Computed values

According to MACE-MPA-0 (machine-learned potential), ordered ScIn0.5Ga0.5Se3 [#187] has an arithmetic mean of the Voigt and Reuss shear moduli of 12.87 GPa, a Hill Young's modulus E_H of 35.81 GPa, an elastic tensor component C11 of 73.97 GPa, an elastic tensor component C12 of 61.83 GPa, an elastic tensor component C13 of 40.24 GPa and an elastic tensor component C33 of 69.56 GPa.
At the DFT-PBE level, Ag6Cr2O8BrCl [P4mm] shows a cell volume per atom of 16.8 A^3/atom.